Calculations on gaseous SF2 (name: sulfur difluoride) with binary-encounter-Bethe (BEB) theory on G0W0 levels//ωB97X-D3(BJ) (remark: not checked against measurements) yield an electron-impact ionization rate coefficient (Maxwellian electrons, kT = 2 eV) of 8.9e-17 m³/s, an electron-impact ionization rate coefficient (Maxwellian electrons, kT = 3 eV) of 7.3e-16 m³/s, an electron-impact ionization rate coefficient (Maxwellian electrons, kT = 5 eV) of 5.1e-15 m³/s and an electron-impact ionization rate coefficient (Maxwellian electrons, kT = 10 eV) of 3e-14 m³/s.

With binary-encounter-Bethe (BEB) theory on G0W0 levels//ωB97X-D3(BJ), we obtain for gaseous SO2F (name: fluorodioxosulfur) (remark: not checked against measurements) an electron-impact ionization rate coefficient (Maxwellian electrons, kT = 2 eV) of 3.1e-17 m³/s, an electron-impact ionization rate coefficient (Maxwellian electrons, kT = 3 eV) of 4.2e-16 m³/s, an electron-impact ionization rate coefficient (Maxwellian electrons, kT = 5 eV) of 4.2e-15 m³/s and an electron-impact ionization rate coefficient (Maxwellian electrons, kT = 10 eV) of 3e-14 m³/s.

Calculations on gaseous AuS (name: gold monosulfide) with binary-encounter-Bethe (BEB) theory on G0W0 levels//ωB97X-D3(BJ) (remark: not checked against measurements) yield an electron-impact ionization rate coefficient (Maxwellian electrons, kT = 2 eV) of 4.9e-16 m³/s, an electron-impact ionization rate coefficient (Maxwellian electrons, kT = 3 eV) of 3.5e-15 m³/s, an electron-impact ionization rate coefficient (Maxwellian electrons, kT = 5 eV) of 1.9e-14 m³/s and an electron-impact ionization rate coefficient (Maxwellian electrons, kT = 10 eV) of 8.7e-14 m³/s.

With binary-encounter-Bethe (BEB) theory on Hartree-Fock orbitals with an ωB97M-V threshold, we obtain for gaseous Co(EtCp)(OH) (name: (ethylcyclopentadienyl)(hydroxo)cobalt) (remark: not checked against measurements; its ionization threshold is unsure) an electron-impact ionization rate coefficient (Maxwellian electrons, kT = 2 eV) of 6.2e-16 m³/s, an electron-impact ionization rate coefficient (Maxwellian electrons, kT = 3 eV) of 4.2e-15 m³/s, an electron-impact ionization rate coefficient (Maxwellian electrons, kT = 5 eV) of 2.5e-14 m³/s and an electron-impact ionization rate coefficient (Maxwellian electrons, kT = 10 eV) of 1.3e-13 m³/s.

Calculations on gaseous InMe(dmp) (name: (3-dimethylaminopropyl)(methyl)indium) with binary-encounter-Bethe (BEB) theory on G0W0 levels//ωB97X-D3(BJ) (remark: not checked against measurements) yield an electron-impact ionization rate coefficient (Maxwellian electrons, kT = 2 eV) of 1.8e-15 m³/s, an electron-impact ionization rate coefficient (Maxwellian electrons, kT = 3 eV) of 9.1e-15 m³/s, an electron-impact ionization rate coefficient (Maxwellian electrons, kT = 5 eV) of 4.4e-14 m³/s and an electron-impact ionization rate coefficient (Maxwellian electrons, kT = 10 eV) of 1.9e-13 m³/s.

Calculations on gaseous Zn(OAc) (name: (acetato)zinc) with binary-encounter-Bethe (BEB) theory on G0W0 levels//ωB97X-D3(BJ) (remark: not checked against measurements) yield an electron-impact ionization rate coefficient (Maxwellian electrons, kT = 2 eV) of 3.2e-16 m³/s, an electron-impact ionization rate coefficient (Maxwellian electrons, kT = 3 eV) of 2.2e-15 m³/s, an electron-impact ionization rate coefficient (Maxwellian electrons, kT = 5 eV) of 1.3e-14 m³/s and an electron-impact ionization rate coefficient (Maxwellian electrons, kT = 10 eV) of 6.7e-14 m³/s.

With binary-encounter-Bethe (BEB) theory on G0W0 levels//ωB97X-D3(BJ), we obtain for gaseous GeCl3(O2CH) (name: trichloro(formato)germane) (remark: not checked against measurements) an electron-impact ionization rate coefficient (Maxwellian electrons, kT = 2 eV) of 2e-16 m³/s, an electron-impact ionization rate coefficient (Maxwellian electrons, kT = 3 eV) of 2.2e-15 m³/s, an electron-impact ionization rate coefficient (Maxwellian electrons, kT = 5 eV) of 1.8e-14 m³/s and an electron-impact ionization rate coefficient (Maxwellian electrons, kT = 10 eV) of 1.1e-13 m³/s.

Calculations on gaseous ZrCl2(OEt) (name: dichloro(ethoxo)zirconium) with binary-encounter-Bethe (BEB) theory on G0W0 levels//ωB97X-D3(BJ) (remark: not checked against measurements) yield an electron-impact ionization rate coefficient (Maxwellian electrons, kT = 2 eV) of 6.6e-16 m³/s, an electron-impact ionization rate coefficient (Maxwellian electrons, kT = 3 eV) of 4.6e-15 m³/s, an electron-impact ionization rate coefficient (Maxwellian electrons, kT = 5 eV) of 2.8e-14 m³/s and an electron-impact ionization rate coefficient (Maxwellian electrons, kT = 10 eV) of 1.4e-13 m³/s.

Calculations on gaseous Ru(acac) (name: (acetylacetonato)ruthenium) with binary-encounter-Bethe (BEB) theory on G0W0 levels//ωB97X-D3(BJ) (remark: not checked against measurements; a ground state's spin is unsure) yield an electron-impact ionization rate coefficient (Maxwellian electrons, kT = 2 eV) of 2.4e-15 m³/s, an electron-impact ionization rate coefficient (Maxwellian electrons, kT = 3 eV) of 1.2e-14 m³/s, an electron-impact ionization rate coefficient (Maxwellian electrons, kT = 5 eV) of 5.1e-14 m³/s and an electron-impact ionization rate coefficient (Maxwellian electrons, kT = 10 eV) of 2.1e-13 m³/s.

Calculations on gaseous WF4(OH) (name: tetrafluoro(hydroxo)tungsten) with binary-encounter-Bethe (BEB) theory on G0W0 levels//ωB97X-D3(BJ) (remark: not checked against measurements) yield an electron-impact ionization rate coefficient (Maxwellian electrons, kT = 2 eV) of 9.1e-17 m³/s, an electron-impact ionization rate coefficient (Maxwellian electrons, kT = 3 eV) of 8.7e-16 m³/s, an electron-impact ionization rate coefficient (Maxwellian electrons, kT = 5 eV) of 7.4e-15 m³/s and an electron-impact ionization rate coefficient (Maxwellian electrons, kT = 10 eV) of 5.1e-14 m³/s.

With binary-encounter-Bethe (BEB) theory on G0W0 levels//ωB97X-D3(BJ), we obtain for gaseous Ru(PhEt) (name: (ethylbenzene)ruthenium) (remark: not checked against measurements) an electron-impact ionization rate coefficient (Maxwellian electrons, kT = 2 eV) of 3.4e-15 m³/s, an electron-impact ionization rate coefficient (Maxwellian electrons, kT = 3 eV) of 1.5e-14 m³/s, an electron-impact ionization rate coefficient (Maxwellian electrons, kT = 5 eV) of 6.6e-14 m³/s and an electron-impact ionization rate coefficient (Maxwellian electrons, kT = 10 eV) of 2.6e-13 m³/s.

With binary-encounter-Bethe (BEB) theory on G0W0 levels//ωB97X-D3(BJ), we obtain for gaseous InCl(OH2) (name: aquachloroindium) (remark: not checked against measurements) an electron-impact ionization rate coefficient (Maxwellian electrons, kT = 2 eV) of 4.5e-16 m³/s, an electron-impact ionization rate coefficient (Maxwellian electrons, kT = 3 eV) of 3.2e-15 m³/s, an electron-impact ionization rate coefficient (Maxwellian electrons, kT = 5 eV) of 1.8e-14 m³/s and an electron-impact ionization rate coefficient (Maxwellian electrons, kT = 10 eV) of 8.3e-14 m³/s.

Calculations on gaseous SiF2(OiPr) (name: difluoro(isopropoxo)silicon) with binary-encounter-Bethe (BEB) theory on G0W0 levels//ωB97X-D3(BJ) (remark: not checked against measurements) yield an electron-impact ionization rate coefficient (Maxwellian electrons, kT = 2 eV) of 1.7e-16 m³/s, an electron-impact ionization rate coefficient (Maxwellian electrons, kT = 3 eV) of 1.7e-15 m³/s, an electron-impact ionization rate coefficient (Maxwellian electrons, kT = 5 eV) of 1.3e-14 m³/s and an electron-impact ionization rate coefficient (Maxwellian electrons, kT = 10 eV) of 8.2e-14 m³/s.

With binary-encounter-Bethe (BEB) theory on Hartree-Fock orbitals with an ωB97M-V threshold, we obtain for gaseous GeMe2Br2 (name: dibromodimethylgermane) (remark: not checked against measurements) an electron-impact ionization rate coefficient (Maxwellian electrons, kT = 2 eV) of 4.1e-16 m³/s.

With binary-encounter-Bethe (BEB) theory on G0W0 levels//ωB97X-D3(BJ), we obtain for gaseous Ni(OMe)2 (name: dimethoxonickel) (remark: not checked against measurements) an electron-impact ionization rate coefficient (Maxwellian electrons, kT = 2 eV) of 2.9e-16 m³/s, an electron-impact ionization rate coefficient (Maxwellian electrons, kT = 3 eV) of 2.3e-15 m³/s, an electron-impact ionization rate coefficient (Maxwellian electrons, kT = 5 eV) of 1.5e-14 m³/s and an electron-impact ionization rate coefficient (Maxwellian electrons, kT = 10 eV) of 8.3e-14 m³/s.

Calculations on gaseous V(O)H (name: hydridooxovanadium) with binary-encounter-Bethe (BEB) theory on G0W0 levels//ωB97X-D3(BJ) (remark: not checked against measurements) yield an electron-impact ionization rate coefficient (Maxwellian electrons, kT = 2 eV) of 2.7e-16 m³/s, an electron-impact ionization rate coefficient (Maxwellian electrons, kT = 3 eV) of 1.9e-15 m³/s, an electron-impact ionization rate coefficient (Maxwellian electrons, kT = 5 eV) of 1.1e-14 m³/s and an electron-impact ionization rate coefficient (Maxwellian electrons, kT = 10 eV) of 4.9e-14 m³/s.